DFT results

r²SCAN predicts that SrAlF6 in Fm-3m has a density ρ of 2.552 g/cc, a mean nearest-neighbour distance of 1.870 Å, a length of lattice vector a of 8.411 Å and an average of the 6 shortest interatomic distances from the Sr site of 2.413 Å.
r²SCAN predicts that CsNa2InCl6 in R3 has a density ρ of 2.930 g/cc, a mean nearest-neighbour distance of 2.671 Å, a length of lattice vector a of 7.117 Å, a cell length c of 19.62 Å and an average of the 6 shortest interatomic distances from the In site of 2.551 Å.
r²SCAN predicts that PbGe3 in I-42d has a density ρ of 6.543 g/cc, a mean nearest-neighbour distance of 2.541 Å, a length of lattice vector a of 6.021 Å, a cell length c of 11.91 Å and an average of the 4 shortest interatomic distances from the Pb site of 2.726 Å.
HSE gives MgCd4Se5 in I-4 a density ρ of 5.074 g/cc, a mean nearest-neighbour distance of 2.619 Å, a length of lattice vector a of 9.652 Å, a cell length c of 6.105 Å and a Se–neighbour distance averaged over the 4 closest atoms of 2.644 Å.